Simulation summary

Q: What does HSE06 hybrid DFT give for B on Si's site next to interstitial F in alpha-quartz SiO2 (P3221) (charge -1, spin 1/2, about C1 symmetry, nucleus: O with 2 Si at 1.68 to 1.85 Å, 2.01 Å from the atom with the most spin)?
A: The ¹⁷O hyperfine coupling (Axx + Ayy + Azz)/3 is -12.1 MHz, the anisotropic part b of the ¹⁷O hyperfine interaction (A∥ = a_iso + 2b) is -85.2 MHz, the net spin within the atom's Voronoi cell is 0.502 electrons, the s-orbital spin population in the atom's PAW sphere is 0.006 electrons and the Np↑ − Np↓ in the atom's PAW sphere is 0.435 electrons.

Q: What does HSE06 hybrid DFT give for a vacant O site neighboring a vacant Al site in θ-aluminium oxide (charge +1, spin 1, on the Al site with 4 O at a mean 1.77 Å and the O site with 3 Al at a mean 1.83 Å, about C1 symmetry, nucleus: O with 3 Al at 1.79 to 1.94 Å, 4.8 Å from the atom with the most spin)?
A: The ¹⁷O hyperfine coupling (Axx + Ayy + Azz)/3 is -25.0 MHz, the anisotropic part b of the ¹⁷O hyperfine interaction (A∥ = a_iso + 2b) is -39.1 MHz, the ¹⁷O NQCC is -6.66 MHz, the asymmetry parameter η is 0.44, the net spin within the atom's Voronoi cell is 0.477 electrons and the s-orbital spin population in the atom's PAW sphere is 0.010 electrons.

Q: What does DD-PBE0 on HSE06 geometries give for a Cu dopant on a Si site in sinoite (disilicon dinitride oxide) (charge -1, spin 1, about C1 symmetry, nucleus: O with 1 Si at 1.59 Å and 1 Cu at 1.82 Å, 1.82 Å from the atom with the most spin)?
A: The ¹⁷O hyperfine coupling (Axx + Ayy + Azz)/3 is -24.0 MHz, the anisotropic part b of the ¹⁷O hyperfine interaction (A∥ = a_iso + 2b) is -5.71 MHz, the ¹⁷O NQCC is -3.42 MHz and the net spin within the atom's Voronoi cell is 0.111 electrons.

Task: estimate the r2SCAN on HSE06 geometries result for the O self-interstitial neighboring H in an interstitial position in m-hafnium dioxide (charge 0, spin 1/2, about C1 symmetry, nucleus: O with 1 H at 0.97 Å and 3 Hf at 2.26 to 2.38 Å, part of the defect, 2.02 Å from the atom with the most spin) (remark: this charge is never the stable one; in a test radical the isotropic part was over 25% off the all-electron value).
Answer: ¹⁷O hyperfine coupling (Axx + Ayy + Azz)/3 -82.7 MHz and anisotropic part b of the ¹⁷O hyperfine interaction (A∥ = a_iso + 2b) -44.9 MHz

Task: estimate the DD-PBE0 on HSE06 geometries result for Ga on Zn's site next to a vacancy of In in InGaZnO4 (P2/m) (Ga and Zn ordered in rows, charge -1, spin 1/2, on the In site with 6 O at a mean 2.19 Å, about Cs symmetry, nucleus: O with 1 Zn at 2.02 Å and 2 In at 2.22 to 2.23 Å, with the most spin).
Answer: ¹⁷O hyperfine coupling (Axx + Ayy + Azz)/3 -50.6 MHz, anisotropic part b of the ¹⁷O hyperfine interaction (A∥ = a_iso + 2b) -133 MHz, ¹⁷O NQCC -14.6 MHz and net spin within the atom's Voronoi cell 0.927 electrons

Q: What does PBEsol on HSE06 geometries give for a Si dopant on an In site neighboring a N dopant on an O site in cubic indium sesquioxide (charge +3, spin 1/2, on the In site with 6 O at a mean 2.19 Å, about C1 symmetry, nucleus: O with 1 Si at 1.82 Å and 3 In at 2.20 to 2.33 Å, 2.7 Å from the atom with the most spin)?
A: The ¹⁷O hyperfine coupling (Axx + Ayy + Azz)/3 is -10.8 MHz, the anisotropic part b of the ¹⁷O hyperfine interaction (A∥ = a_iso + 2b) is -5.13 MHz, the ¹⁷O NQCC is -2.63 MHz and the net spin within the atom's Voronoi cell is 0.032 electrons.

Q: What does HSE06 hybrid DFT give for Cu on Zn's site next to a vacancy of O in wurtzite ZnO (P63mc) (charge +2, spin 1/2, about Cs symmetry, nucleus: O with 1 Cu at 1.89 Å and 3 Zn at 1.99 to 2.02 Å, 1.89 Å from the atom with the most spin)?
A: The ¹⁷O hyperfine coupling (Axx + Ayy + Azz)/3 is -43.6 MHz, the anisotropic part b of the ¹⁷O hyperfine interaction (A∥ = a_iso + 2b) is -19.1 MHz, the ¹⁷O NQCC is -2.63 MHz, the asymmetry parameter η is 0.23, the net spin within the atom's Voronoi cell is 0.109 electrons and the s-orbital spin population in the atom's PAW sphere is 0.006 electrons.

Q: What does DD-PBE0 on HSE06 geometries give for a vacant Ti site in anatase titanium(IV) oxide (charge -3, spin 1/2, about C2v symmetry, nucleus: O with 2 Ti at 1.98 Å, with the most spin) (remark: this charge is never the stable one)?
A: The ¹⁷O hyperfine coupling (Axx + Ayy + Azz)/3 is -39.2 MHz, the anisotropic part b of the ¹⁷O hyperfine interaction (A∥ = a_iso + 2b) is -125 MHz, the ¹⁷O NQCC is -14.4 MHz and the net spin within the atom's Voronoi cell is 0.856 electrons.

Q: What does HSE06 hybrid DFT give for a Ge dopant on a Zr site in monoclinic zirconium oxide (P21/c, #14) (charge +1, spin 1/2, about C1 symmetry, nucleus: O with 4 Zr at 2.15 to 2.29 Å, 2.53 Å from the atom with the most spin)?
A: The ¹⁷O hyperfine coupling (Axx + Ayy + Azz)/3 is -5.60 MHz, the anisotropic part b of the ¹⁷O hyperfine interaction (A∥ = a_iso + 2b) is -4.11 MHz, the net spin within the atom's Voronoi cell is 0.021 electrons, the s-orbital spin population in the atom's PAW sphere is 0.001 electrons and the Np↑ − Np↓ in the atom's PAW sphere is 0.020 electrons.

Q: What does PBEsol on HSE06 geometries give for a Cu dopant on a Hf site in ordered Hf0.5Zr0.5O2 (Pc, #7) (polar orthorhombic phase, Hf and Zr in alternate (001) planes, charge -1, spin 1, about C1 symmetry, nucleus: O with 1 Cu at 2.01 Å, 1 Hf at 2.04 Å and 1 Zr at 2.16 Å, 2.01 Å from the atom with the most spin, mean of 2 alike)?
A: The ¹⁷O hyperfine coupling (Axx + Ayy + Azz)/3 is -22.5 MHz, the anisotropic part b of the ¹⁷O hyperfine interaction (A∥ = a_iso + 2b) is -12.4 MHz, the ¹⁷O NQCC is -4.33 MHz and the net spin within the atom's Voronoi cell is 0.170 electrons.

Q: What does PBEsol on HSE06 geometries give for a vacancy of Si in HfSiO4 (I41/amd) (charge -1, spin 1/2, about C1 symmetry, nucleus: O with 1 O at 1.31 Å, part of the defect and with the most spin)?
A: The ¹⁷O hyperfine coupling (Axx + Ayy + Azz)/3 is -31.7 MHz, the anisotropic part b of the ¹⁷O hyperfine interaction (A∥ = a_iso + 2b) is -102 MHz, the ¹⁷O NQCC is 17.6 MHz and the net spin within the atom's Voronoi cell is 0.601 electrons.

Task: estimate the PBEsol on HSE06 geometries result for a vacancy of Ge next to interstitial H in rutile GeO2 (P42/mnm) (charge -2, spin 1/2, about Cs symmetry, nucleus: O with 2 Ge at 1.91 to 1.92 Å, with the most spin).
Answer: ¹⁷O hyperfine coupling (Axx + Ayy + Azz)/3 -20.1 MHz, anisotropic part b of the ¹⁷O hyperfine interaction (A∥ = a_iso + 2b) -82.4 MHz, ¹⁷O NQCC -5.73 MHz and net spin within the atom's Voronoi cell 0.561 electrons

Task: estimate the DD-PBE0 on HSE06 geometries result for a vacant Mg site in B1 magnesium monoxide (charge +1, spin 3/2, about C2v symmetry, nucleus: O with 5 Mg at 2.01 to 2.05 Å, 3.07 Å from the atom with the most spin) (remark: HSE06, which gave the structure, may spread the hole too far).
Answer: ¹⁷O hyperfine coupling (Axx + Ayy + Azz)/3 -1.27 MHz, anisotropic part b of the ¹⁷O hyperfine interaction (A∥ = a_iso + 2b) 1.11 MHz and net spin within the atom's Voronoi cell 0.033 electrons

Q: What does DD-PBE0 on HSE06 geometries give for N in an interstitial position in β-gallia (charge 0, spin 1/2, about C1 symmetry, nucleus: O with 1 N at 1.32 Å and 1 Ga at 1.90 Å, 1.32 Å from the atom with the most spin)?
A: The ¹⁷O hyperfine coupling (Axx + Ayy + Azz)/3 is -28.2 MHz, the anisotropic part b of the ¹⁷O hyperfine interaction (A∥ = a_iso + 2b) is -45.6 MHz and the net spin within the atom's Voronoi cell is 0.245 electrons.